MS0 predicts that a substitutional sodium impurity at the zinc site (Na_Zn) (site 2 of 8) in zinc sulfide (ZnS) (P3m1) (1-in-24 replacement) has a calculated widest gap near the Fermi level of 2.616 eV and a calculated gap between filled and empty levels of 0.000 eV. In the lab, undoped ZnS (phase not stated) shows a band gap of 3.68 eV (300 K, direct).
r²SCAN gives Ba3FeTa2O9 (P-3m1) a calculated band gap of 0.00 eV.
PBEsol+U gives HfTi2VO8 (Cm) a largest spin moment on one atom of 1.017 μB.
r²SCAN gives a substitutional germanium impurity at the gallium site (Ge_Ga) in TaNiGa intermetallic (P31m) (1-in-9 replacement) a density of states within about 0.4 eV of the Fermi level of 0.558 states/eV per atom.
GGA-PBEsol gives neutral antisite germanium on the carbon sublattice (Ge_C) (site 7 of 7) in Sn2Si6C7Ge (R3m) (48-atom simulation cell) a density of states within about 0.4 eV of the Fermi level of 0.114 states/eV per atom.
HSE06+D3(BJ) predicts that a sheet of VSiTe (P4/nmm) (1 layer) has a calculated band gap of 0.00 eV.
PET-OMAD-S (machine-learned potential) predicts that Cu12AlAg3 intermetallic (Immm) has a formation energy of 0.01 eV/atom.
HSE gives a neutral missing cesium atom (V_Cs) in CsH2N (P1) (52-atom simulation cell) a calculated widest gap near the Fermi level of 2.859 eV, a calculated gap between filled and empty levels of 0.020 eV and a net spin moment of the cell of 1 μB.